Calculated properties

rev-vdW-DF2 run on NiF₂ surface species on NiSi(010) with Ni and Si in the outermost layer (axis lengths b < a < c) (remark: some starts fell apart, so it may be short-lived) finished: shortest bond from adsorbate Ni to surface Si = 2.28 Å, shortest bond from adsorbate Ni to surface Ni = 2.51 Å, shortest bond from adsorbate F to surface Ni = 2.16 Å, shortest bond from adsorbate F to surface Si = 1.73 Å, longest Ni-F bond length within the adsorbate = 1.96 Å
rev-vdW-DF2 run on NiCp(NO) adsorbed on Ni-terminated δ-Ni2Si(100) (axes b < a < c) finished: shortest bond from adsorbate Ni to surface Si = 2.32 Å, shortest bond from adsorbate Ni to surface Ni = 2.53 Å, shortest bond from adsorbate C to surface Ni = 2.12 Å, shortest bond from adsorbate N to surface Ni = 1.83 Å, longest C-C bond length within the adsorbate = 1.48 Å, Ni-C bond length within the adsorbate = 2.03 Å
rev-vdW-DF2 run on Ni(cyclo[C(CHCH3)CHCHCHCH])(EtCp) adsorbed on Si-terminated NiSi2(111) finished: shortest bond from adsorbate Ni to surface Si = 2.24 Å, shortest bond from adsorbate C to surface Si = 2.00 Å, longest C-C bond length within the adsorbate = 1.53 Å, longest Ni-C bond length within the adsorbate = 2.16 Å, Ni-H bond length within the adsorbate = 1.70 Å